Formula & Symmetry & Method & Remark & Result \\
\hline
InGaSeTe & P3m1 & LDA & doubtful: the gap is so narrow that the bands may be inverted & CBM effective mass 0.06 mₑ \\
ordered In0.5Ga0.5P0.5As0.5 & P3m1, No. 156 & HSE06+D3(BJ) & - & calculated bandgap 0.66 eV \\